First-principles data

crystal	space group	method	remark	enthalpy of mixing ΔH_mix from the Pm-3m end members Li3TlTe3 and Li3TlSe3 [meV per atom]
Li3TlTeSe2	P4/mmm, #123	DFT-PBEsol	doubtful: the cell and its end members may not have kept one structure	20.45